Computed values

film of Pd(100) on Cu2CdSiTe4(001)
functional: r2SCAN+rVV10
remark: this method failed a lab check: work of separation
interface separation energy: 2.26 J/m²